r2SCAN gives alpha-ZnP2 in P43212 (+1.5% shear strain between [001] and [100]) (remark: without LO-TO splitting) a maximum zone-center phonon frequency (no LO-TO splitting) of 481 cm⁻¹.
PBEsol predicts that ZnBiTe in Pmn21 (using the NiBiTe cell parameters) (remark: without LO-TO splitting) has a maximum zone-center phonon frequency (no LO-TO splitting) of 230 cm⁻¹.
PBEsol predicts that Fr4Na4Te3Se in I4mm (uniaxial [110] strain of +3%) (remark: without LO-TO splitting) has a maximum zone-center phonon frequency (no LO-TO splitting) of 181 cm⁻¹.
PET-OMat-S (machine-learned potential) predicts that Rh2CuNi3 in Cmmm (remark: without LO-TO splitting) has a maximum zone-center phonon frequency (no LO-TO splitting) of 276 cm⁻¹.